Q: What does SevenNet-l3i5 (machine-learned potential) give for Pb3Hf2O7 (space group I4/mmm)?
A: The volume is 15.2 Å³ per atom.